Calculated properties

Fe8N (I4/mmm) was studied in r²SCAN, where its Fe RMS displacement per axis at 0 K equals 0.039 Å and its N RMS displacement per axis at 0 K equals 0.051 Å.